Be3Hg3SeTe5 (P3m1), +1% uniaxial strain along [0001] by PBEsol => strain energy per atom 0.793 meV per atom, uniaxial stress (tension positive) 0.946 GPa
eta-AuSn₄ (Ccce), ε = +3.6% along [100], all other strain components zero by SevenNet-l3i5 (machine-learned potential) => strain energy per atom 5.027 meV per atom, uniaxial stress (tension positive) 1.621 GPa
MnFe₅CoGe (P2/m), +3% isotropic strain within the (100) plane by SevenNet-0 (machine-learned potential) => strain energy per atom 19.95 meV per atom, avg. in-plane stress (+ = tension) 8.598 GPa
CdBr₂, 2D form, in-plane uniaxial ε = +1%, ⊥ shortest lattice translation by r2SCAN => strain energy per atom 0.250 meV per atom, uniaxial stress as force per unit width (positive for tension) 0.259 N/m
W₅Mo₇ (P2/m), -1% isotropic strain within the (001) plane by EAM (force field) => strain energy per atom 5.003 meV per atom, avg. in-plane stress (+ = tension) -5.112 GPa
Ba₂TlNbO₆ (R3̄), ε = +1.6% along [0001], all other strain components zero by r2SCAN => strain energy per atom 2.503 meV per atom, uniaxial stress (tension positive) 3.337 GPa
Nb₂VN₃ (R32), under uniaxial strain of +1.6% in the [11̄00] direction by PET-MAD-S 1.6 (machine-learned potential) => strain energy per atom 3.871 meV per atom, uniaxial stress (tension positive) 7.449 GPa
In₃NP₂ (P3m1), +1.6% biaxial strain parallel to (0001), zero out-of-plane strain by SevenNet-l3i5 (machine-learned potential) => strain energy per atom 5.360 meV per atom, avg. in-plane stress (+ = tension) 2.333 GPa
Tl₂ZnF₄ (I4/mmm), -1% isotropic strain within the (001) plane by PET-MAD-S 1.6 (machine-learned potential) => strain energy per atom 0.862 meV per atom, avg. in-plane stress (+ = tension) -0.845 GPa
hexagonal ZnTiO₃, +2% isotropic strain within the (0001) plane by rigid-ion Morse (force field) => strain energy per atom 10.34 meV per atom, avg. in-plane stress (+ = tension) 7.765 GPa
Ti₃Cu₂In₃ (P6̄2m), +1.6% biaxial strain parallel to (0001), zero out-of-plane strain by r2SCAN (remark: doubtful) => strain energy per atom 7.012 meV per atom, avg. in-plane stress (+ = tension) 3.832 GPa
MgIn₂S₄ (P6₃mc), under uniaxial strain of +1% in the [11̄00] direction by SevenNet-l3i5+D3(BJ) (machine-learned potential) => strain energy per atom 0.313 meV per atom, uniaxial stress (tension positive) 0.425 GPa